At the r²SCAN level, CaY2ZrN4 (P2/m) shows a ΔH<sub>f</sub> of -1.78 eV per atom.
At the r2SCAN+rVV10 level, AgCrRb<sub>2</sub>Se<sub>4</sub> (Fddd) shows a ΔH<sub>f</sub> of -0.80 eV per atom.
At the r2SCAN+rVV10 level, BiCaSc (P4/nmm) shows a ΔH<sub>f</sub> of -0.80 eV per atom.
According to r2SCAN+rVV10, LaS<sub>3</sub>Y (P2<sub>1</sub>/m) has a ΔH<sub>f</sub> of -2.46 eV per atom.